Computed values

Si(100)-(2×1):F with one F per dimer atom, etch step (*Si)2(*SiF)SnF + HF(g) → (*Si)(*SiF)SnF2 + *SiH (HF breaking the Sn-Si back bond; Sn in place of the reacting Si atom), 1.18 nm² cell by HSE06-D3(BJ)//r2SCAN+rVV10 (remark: not checked against measurements) → ΔE_ads prior to reaction (< 0 when bound) -0.55 eV, reaction energy from separated reactants to product 0.33 eV
ZnO in No. 186, wurtzite structure, in shear on (10-10) along [-12-10], other stresses relaxed by r2SCAN → Cauchy shear stress at 1.4% shear strain 0.58 GPa, Cauchy shear stress at 3.5% shear strain 1.40 GPa, Cauchy shear stress at 7% shear strain 2.77 GPa, Cauchy shear stress at 10.5% shear strain 4.03 GPa, Cauchy shear stress at 14% shear strain 5.15 GPa, Cauchy shear stress at 17.5% shear strain 6.07 GPa
amorphous InGaZnO4 of low density (4.75 g/cm³), O atom (neighbours Ga at 1.92 Å (which has 5 O), In at 2.08 Å (4 O), In at 2.10 Å (4 O); 2.61 Å from the defect) at interstitial H (charge -1; as H on metal; nearest metals Zn at 1.6 Å, In at 2.1 Å, Zn at 2.1 Å, Ga at 3.0 Å and In at 3.2 Å) by LAK on r2SCAN geometries (remark: such values missed their lab check; a learned potential made the glass; usually not the lowest form at this charge) → electric quadrupole coupling constant C_Q of the O-17 nucleus 4.80 MHz, asymmetry ηQ of the quadrupole coupling tensor 0.10
clean Cu(111), reaction [C2H3O2]* + AlMe3 → Me* + [C2H3O2]AlMe2* (AlMe3 = trimethylaluminium) at a full inhibitor layer of acetic acid (bound by AcOH → C2H3O2* + ½ H2; 6.7 per nm²), less one molecule per cell,, 1.48 nm² cell by r2SCAN+rVV10 → transition-state Bader charge of the reacting Cu atom 0.13 e, transition-state Bader charge of the reacting O atom -1.27 e, transition-state Bader charge of the reacting Al atom 2.42 e, transition-state Bader charge of the reacting C atom -0.39 e
HfSiO4 in No. 141, silicon-site vacancy (V_Si), charge -2, spin 1, about C2 symmetry, nucleus: O with 2 Hf at 2.05 to 2.13 Å and 1 O at 2.22 Å, with the most spin, mean of 2 alike by PBEsol on HSE06 geometries (remark: this charge is never the stable one) → ¹⁷O isotropic hyperfine coupling constant -23.0 MHz, ¹⁷O axial hyperfine parameter b with A∥ = a + 2b -54.7 MHz, e²qQ/h for ¹⁷O -11.7 MHz, N↑ − N↓ in the atom's Voronoi cell 0.745 electrons
SiC in P63mc, recoiling C atom, 4H polytype, on one of the polytype's inequivalent sites, bonded to 4 Si, 192-atom cell at 0 K, kicked about 3° off [11-20], 36° from pointing at a bonded neighbour, on a line that passes 0.2 Å from the C atom 3.1 Å ahead, one trajectory after a recoil of 20.6 eV by RPBE on r2SCAN geometries (remark: not checked against measurements) → trajectory's peak potential energy above that of the defect-free crystal 16.63 eV
NiSi in No. 62, aluminum substitutional on nickel (Al_Ni) by RPBE on r2SCAN geometries (remark: not checked against measurements) → solution energy of Al relative to bulk Al and bulk Ni 2.08 eV
cyclo[CH(SiH)CHCHCHCH]* → Cp(ads) + SiH* on the Si-terminated (111) surface of NiSi2 by RPBE//rev-vdW-DF2 (remark: not checked against measurements) → ΔE of reaction with adsorbates at infinite separation 0.12 eV